First-principles data

formula, space group, case, method, remark, ΔE_sub [eV]
La3YPt8, Cm, "Hf substituting for La (next to 4 La and 12 Pt), 1 in 9", HSE06, doubtful: it includes the strain energy of another functional's geometry, 1.54